Calculated properties

Compound & System & Functional & Remark & Stable charge state at the a-Al₂O₃ VBM [e] & Equilibrium charge state at E_F = E_C in a-Al₂O₃ [e] \\
\hline
V_O defect in the interface region of a-Al₂O₃ on a-SiO₂ & 1.4 Å into the amorphous SiO2 from interface 2, at a site bonded to 1 Al + 1 Si & r2SCAN meta-GGA & one site in one model; shallow levels aren't counted & 2 & 0.00 \\